Calculated properties

Task: estimate the r2SCAN result for BaSn12Zn4 (Im-3).
Answer: reflectance (450 nm) 70 %, reflectance (550 nm) 68 %, reflectance (633 nm) 68 % and reflectance (650 nm) 68 %

Task: estimate the r2SCAN result for AuGe13PSi17 (Pm).
Answer: formation energy 0.02 eV per atom